First-principles data

trigonal W$_{2}$C (P$\bar{3}$1m), Cl$_{i}$, in equilibrium with Cl$_{2}$ at 1 bar, compound phases excluded / r2SCAN+rVV10 on rescaled r2SCAN geometries (remark: not checked against measurements) / log₁₀ c$_{eq}$ (dissolved Cl atoms per host atom, T = 100 °C): -74.7 / log₁₀ c$_{eq}$ (dissolved Cl atoms per host atom, T = 400 °C): -43.9 / log₁₀ c$_{eq}$ (dissolved Cl atoms per host atom, T = 800 °C): -29.5
In-Zn-O in the amorphous phase (In:Zn at. ratio 1:2), Zn atom (bonded to 4 O; 2.73 Å from the defect) at an O vacancy (charge 0; the missing O was bonded to 1 In and 3 Zn; nearest metals Zn at 1.7 Å, Zn at 1.8 Å, In at 2.2 Å, Zn at 2.7 Å and In at 3.0 Å) / r²SCAN (remark: not checked against measurements; a learned potential made the glass; it may ionize in a larger cell; includes a lasting rearrangement of the glass; with the core hole its sign may differ) / initial-state chemical shift of the Zn 1s binding energy from its mean in the defect-free film: -0.06 eV / Zn 1s binding energy shift in the initial-state approximation, relative to the same atom without the defect: 0.04 eV
cubic Y$_{2}$O$_{3}$, N$_{O}$-Hf$_{Y}$ complex, charge +1, spin 1/2, on the Y site with 6 O at a mean 2.28 Å, about C1 symmetry, nucleus: O with 4 Y at 2.21 to 2.34 Å, 4.66 Å from the atom with the most spin / PBEsol on HSE06 geometries / ¹⁷O Fermi contact term: -4.88 MHz / ¹⁷O anisotropic HFCC A$_{aniso}$ (A∥ = A$_{iso}$ + 2A_aniso): -3.56 MHz / ¹⁷O nuclear quadrupole coupling e²Qq/h: -0.71 MHz / spin density integrated over the atom's Voronoi cell: 0.023 electrons
MgO, Sc$_{Mg}$-F$_{O}$ complex, charge 0, spin 1, about Cs symmetry, nucleus: Mg with 5 O at 2.03 to 2.14 Å, 2.93 Å from the atom with the most spin, mean of 2 alike / PBEsol on HSE06 geometries (remark: the ground state is unsure; not a gapped ground state in this method; the isotropic part lacks core polarization) / A$_{iso}$(²⁵Mg): -28.0 MHz / axial component b of the ²⁵Mg hyperfine tensor (A$_{∥}$ = A$_{iso}$ + 2b): -1.16 MHz
Ga-Zn-O in the amorphous phase (Ga:Zn at. ratio 5:1), O atom (bonded to 3 Ga; 2.77 Å from the defect) at an O vacancy holding one H (charge +1; as H on metal; the missing O was bonded to 3 Ga; nearest metals Ga at 1.6 Å, Ga at 1.9 Å, Ga at 2.3 Å, Ga at 3.2 Å and Ga at 3.6 Å) / r²SCAN (remark: not checked against measurements; a learned potential made the glass; includes a lasting rearrangement of the glass; without the cell's charged background, about 0.2 eV higher per unit of positive charge; with the core hole its sign may differ) / initial-state chemical shift of the O 1s binding energy from its mean in the defect-free film: 0.69 eV / O 1s binding energy shift in the initial-state approximation, relative to the same atom without the defect: -0.27 eV
P on Si's site with added H near the interface of HfO2/SiO2 on Si(001), depth 3.1 Å in the Si, upper (001) face against SiO$_{2}$, interface 1 / HISS (remark: one site in one model; a metastable level in HSE06; the passivant doesn't stay bonded at the defect; the same calculation in HSE06 missed its lab check) / +2/+1 CTL with respect to the VBM of Si: 0.38 eV / +1/0 CTL with respect to the VBM of Si: 0.22 eV
gaseous Ru(allyl)Cl(CO)3, name: (allyl)tricarbonylchlororuthenium / G0W0@ωB97X-D3(BJ)//ωB97X-D3(BJ) (remark: not checked against measurements) / BE of occupied level 13 (levels counted from the highest, degeneracies grouped): 17.1 eV / BE of occupied level 14 (levels counted from the highest, degeneracies grouped): 19.1 eV / BE of occupied level 15 (levels counted from the highest, degeneracies grouped): 19.5 eV / BE of occupied level 16 (levels counted from the highest, degeneracies grouped): 19.5 eV / BE of occupied level 17 (levels counted from the highest, degeneracies grouped): 22.4 eV / BE of occupied level 18 (levels counted from the highest, degeneracies grouped): 22.9 eV
(10$\bar{1}$0) LaCl$_{3}$ surface, reaction La* + 3 Cl* + 2 Htfac(g) → La vacancy + LaCl(tfac)2(g) + 2 HCl(g) (tfac = trifluoroacetylacetonate) at a top La atom (originally bonded to 8 Cl), surface area of 1.96 nm² per cell / RPBE//r2SCAN+rVV10 (remark: r2SCAN+rVV10 missed its lab check on which materials etch) / ΔE$_{rxn}$ per atom removed (overall reaction): 1.67 eV
4H-SiC, Sc$_{Si}$-B$_{Si}$ complex, most stable geometry for each charge state / HSE06 (remark: its two charges lie on unlike sites or axes; not checked against measurements) / CTL (0/-1) referenced to the valence band edge, cell volume changed hydrostatically by -1.5%: 0.926 eV / CTL (0/-1) referenced to the valence band edge, cell volume changed hydrostatically by +1.5%: 0.807 eV / ε(0/-1) − E$_{VBM}$ at -2% biaxial (001) strain: 1.121 eV / ε(0/-1) − E$_{VBM}$ at +2% biaxial (001) strain: 0.539 eV / ε(0/-1) − E$_{VBM}$ for the lowest-energy orientation under [100] uniaxial stress at -1% strain: 0.987 eV / ε(0/-1) − E$_{VBM}$ for the lowest-energy orientation under [100] uniaxial stress at +1% strain: 0.870 eV
Cu (Fm-3m), interstitial He at the 1/2⟨110⟩ 60° dislocation, Burgers vector 1/2⟨110⟩, line along ⟨110⟩, glide plane (111), one defect per 7.6 Å of line / r2SCAN on PBEsol geometries (remark: this method missed its lab check) / segregation energy to the dislocation, sign chosen so that positive means attraction: 0.91 eV
w-Al$_{0.67}$Sc$_{0.33}$N(0001) capacitor (W(110) electrodes, shorted, V = 0), 8 cation planes thick, ordered alloy with zigzag chains of the rarer cation, bcc W strained to fit the film, abrupt single-domain model, with 1 N added for each outermost cation at its top interface, polarized toward the top interface, planes counted from the interface that the polarization points away from / r2SCAN+rVV10 (remark: not checked against measurements) / out-of-plane polar displacement of cations relative to anions in cation layer 1: 0.55 Å / out-of-plane polar displacement of cations relative to anions in cation layer 2: 0.53 Å / out-of-plane polar displacement of cations relative to anions in cation layer 3: 0.53 Å / out-of-plane polar displacement of cations relative to anions in cation layer 4: 0.53 Å / out-of-plane polar displacement of cations relative to anions in cation layer 5: 0.53 Å / out-of-plane polar displacement of cations relative to anions in cation layer 6: 0.53 Å
the aqueous cleavage of the Si-O bond of Si(C(CH3)3)(OH)2-OSiH3 (a cluster model of a low-k film or a silane's monolayer) by water, 3 further explicit waters, in pure water, associative path / ωB97M-V/SMD//B3LYP-D4 (remark: this method missed its lab check) / gas-phase electronic term ΔE‡_gas of the Gibbs energy of activation at 25 °C: 35.3 kJ/mol / contribution of implicit solvation to the free energy of activation at 25 °C: 15.3 kJ/mol / zero-point component ΔE$_{ZPE}$ of the Gibbs activation energy at 25 °C: 16.7 kJ/mol / thermal enthalpy term ΔH‡_therm of the Gibbs energy of activation at 25 °C: -7.2 kJ/mol / entropic contribution (−TΔS‡) to the Gibbs free energy of activation at 25 °C: 59.2 kJ/mol